DFT results

Ni2AuZn8 in C2/m | r2SCAN | formation enthalpy: -0.2 eV per atom
Ca5Mg2Ga in Pbam | r2SCAN | absolute value of the nuclear quadrupole coupling constant of gallium: 18.3 MHz | highest Ga NQR frequency: 9.14 MHz
C14H14BrNO4 in P2_1 | r2SCAN+rVV10 | effective mass of electrons along the crystallographic b axis: 9.6 m0
BaCuPuO5 in C2/c | r2SCAN+U | energy above the convex hull: 163 meV per atom | calculated density: 7.07 g/cc
Mg4PdAg in F-43m | r2SCAN | Pd 4d orbital occupancy per atom: 9.7 | band center ε_4d − E_F of occupied Pd states: -3.18 eV | Ag 4d orbital occupancy per atom: 9.9 | band center ε_4d − E_F of occupied Ag states: -5.47 eV
SrMg2Sn2 in P2_1/m, 119Sn Mössbauer spectrum | r2SCAN | ⟨δ⟩ relative to CaSnO3 or SnO2: 1.98 mm/s
Ba2Pt4ZnSb3 in P-4m2 | r2SCAN | mean Bader effective charge Q_B of Ba: 1.31 e | mean Bader effective charge Q_B of Pt: -1.00 e | mean Bader effective charge Q_B of Zn: 0.42 e | mean Bader effective charge Q_B of Sb: 0.32 e
RaPbF6 in R-3 | r2SCAN | mean Bader effective charge Q_B of Ra: 1.81 e | mean Bader effective charge Q_B of Pb: 2.49 e | mean Bader effective charge Q_B of F: -0.72 e